Simulation summary

ε-Ag3Sn | PBEsol+D3(BJ) | average DOS within approximately ±0.2 eV of the Fermi level 0.290 states/eV per atom
In2GaAlO6 (space group P-6m2), +0.5% biaxial strain in the (0001) plane | PBE | static relative permittivity 12.1
rock-salt ScN (space group Fm-3m), -2.4% uniaxial strain along [110] | PBEsol | lowest zone-center optical phonon frequency (negative if imaginary) 282.2 cm⁻¹
Ba2TiSnO6 (space group Pmm2), +1% uniaxial strain along [001] | PET-OMat-S (machine-learned potential) | ΔE vs. the undeformed cell 0.581 meV per atom | uniaxial normal stress (compression negative) 1.304 GPa
CdGaAlSe4 (space group I-4), lattice fixed to that of ZnGaAlSe4 | HSE06 | calculated bandgap 2.94 eV
Pb2ZrHfO6 (space group P4mm) | PW91 | electron effective mass m* 0.32 m0
PdNi (space group R-3m), under biaxial strain of +2% in the (0001) plane | PBEsol | V/N 13.1 Å³/atom
NbZr2O6 (space group P-3m1) | r2SCAN | average DOS within approximately ±0.2 eV of the Fermi level 0.740 states/eV per atom
Sn3C2Ge (space group P63mc) | PBEsol | average DOS within approximately ±0.4 eV of the Fermi level 0.225 states/eV per atom
Cd2PCl, two-dimensional structure, uniaxially strained in-plane by +2.4%, normal to a shortest lattice vector | PBE | average nearest-neighbor distance 2.564 Å | separation of the outermost nuclei along the surface normal 3.802 Å | minimum first-shell coordination distance d_min of Cl 2.751 Å | longest Cl–X distance (X = first-shell neighbor) 2.840 Å | in-plane transverse strain -1.677 %
ScYN2 (space group P4/mmm) | PET-OMat-S (machine-learned potential) | formation enthalpy -1.80 eV atom⁻¹
LiCuS (space group F-43m) | PBEsol+U | single-crystal elastic constant C44 50.34 GPa
TaWS2Se2 (space group P3m1), +1.2% uniaxial strain along [1-100] | PBE+D3(BJ) | mean transverse strain ε_trans -0.228 %
BaNi2N2O8 (space group R-3) | PBEsol | electron effective mass m* 6.59 m0
HfTi3Si2Ge2 (space group Pm), 6 GPa | PBEsol | average DOS within approximately ±0.2 eV of the Fermi level 0.269 states/eV per atom
WMoO6 (space group Pmn21), +1% biaxial strain in the (010) plane | r2SCAN+rVV10 | electron effective mass m* 0.95 m0
Ba2TiRuO6 (space group C2/m) | PBE | crystal density 6.364 g cm⁻³ | average nearest-neighbor distance 2.143 Å | cell length a 10.93 Å | cell length b 3.213 Å | c-axis length 7.723 Å | β angle of the conventional unit cell 90.52 °
Ga3Al3NSb5 (space group Pmm2) | r2SCAN | average DOS within approximately ±0.4 eV of the Fermi level 0.107 states/eV per atom
Al2AsP (space group P-4m2), lattice fixed to that of Ga2AsP | PET-OMat-S+D3(BJ) (machine-learned potential) (remark: without LO-TO splitting) | ω_max(Γ) 420 cm⁻¹
thallium indium disulfide-III, under biaxial strain of +1% in the (11-20) plane | PBEsol | lowest zone-center optical phonon frequency (negative if imaginary) 32.72 cm⁻¹
NbMo (space group Cmmm) | MACE-MPA-0 (machine-learned potential) | lowest zone-center optical phonon frequency (negative if imaginary) 175.3 cm⁻¹
SnZrO3 (space group R3m), under biaxial strain of +0.5% in the (0001) plane | PET-MAD-S 1.6+D3(BJ) (machine-learned potential) | ΔE vs. the undeformed cell 0.592 meV per atom | mean in-plane stress σ∥ (positive = tensile) 1.308 GPa
MnBiSbTe4, two-dimensional structure, +3.6% in-plane biaxial strain | HSE06 | ionization potential 5.27 eV
ZrTi2SnS8, two-dimensional structure, +4% in-plane biaxial strain | PET-MAD-S 1.6 (machine-learned potential) | ΔE vs. the undeformed cell 29.59 meV per atom | mean normal membrane stress (tension positive) 3.024 N/m
Fe6GaSn (space group P-6m2) | PBEsol | average DOS within approximately ±0.2 eV of the Fermi level 0.596 states/eV per atom | spin polarisation in the vicinity of the Fermi level -26.12 % | largest atomic spin magnetic moment 2.244 μB
AgNS2 (space group Imm2) | r2SCAN+D3(BJ) | mean Fermi speed 4.717 10⁵ m/s
Ba2ZrTiO6 (space group P4/mmm), -1.5% biaxial strain parallel to (110), zero out-of-plane strain | rev-vdW-DF2 | calculated smallest valence-to-conduction band gap at the same k-point 2.339 eV
LiAg6Cd (space group P4/mmm) | PET-OMat-S (machine-learned potential) | V/N 17.9 Å³/atom
Pd3TeSe5 (space group P3m1), lattice fixed to that of Pt3TeSe5 | r2SCAN+rVV10 | average DOS within approximately ±0.2 eV of the Fermi level 0.406 states/eV per atom
lead sulfate (PbSO4) (space group Pmn21) | HSE03 | calculated bandgap 5.27 eV
Bi2FeAlO6 (space group P4/mmm), 6 GPa | PBE+U (remark: doubtful) | largest atomic spin magnetic moment 4.136 μB
MgZnSn2O6 (space group R3) | HSE06 | calculated bandgap 3.78 eV